Simulation summary

We ran PBEsol on NiAs-type barium oxide (P6_3/mmc) ((10-10) biaxial strain, ε = -3%) and found that its mean electron mass is 0.52 m_e. In experiments on unstrained BaO (phase not stated), the electron mass is 0.86 m_e (500 to 700 K, polaron, Hall mobility).

We ran r²SCAN+D3(BJ) on triclinic C12H8N2O4 (P-1) (under 2 GPa pressure) (remark: doubtful) and found that its mean electron mass is 0.92 m_e.

We ran PBEsol on rhombohedral lead hafnium oxide Pb2Hf7O16 (R-3) ([1-100], [0001] shear strain component = +5.4%) and found that its mean electron mass is 0.76 m_e.

When monoclinic HgCN2 (mercury(II) cyanamide) (P2_1/c) (under 4 GPa pressure) is calculated with optB88-vdW (remark: doubtful), the mean electron mass is 0.55 m_e.